We ran optB88-vdW//rev-vdW-DF2 on the reaction HCOOH* → COOH* + H* on Mo(321) precovered with 2.4 (Cp) per nm² (1.67 nm² cell) (remark: the same calculation in rev-vdW-DF2 missed its lab check on clean surfaces' barriers; the layer has a lower arrangement that the search missed; the barrier may be far too high, as the path may not begin at the reactant's lowest pose; the clean surface's cell may differ in width) and found that its ΔETS relative to the clean surface (gas-phase reference for both) is 0.45 eV.